DFT-PBE run on delta-WN [P-6m2], +0.8% uniaxial strain along [1-100] finished: DOS within ~0.2 eV of E_F = 0.522 states/eV per atom, mean Fermi speed = 6.937 10⁵ m/s, E_strain = 1.024 meV per atom, uniaxial tensile stress (negative in compression) = 4.017 GPa
DFT-PBEsol run on B2 ZnAu [Pm-3m] finished: DOS within ~0.2 eV of E_F = 0.233 states/eV per atom, mean Fermi speed = 15.23 10⁵ m/s